DFT results

| Crystal | Space group | Method | Magnetic moment [μB per atom] |
|---|---|---|---|
| Ba8Bi5S | #82 | r2SCAN+rVV10 | 0.0 |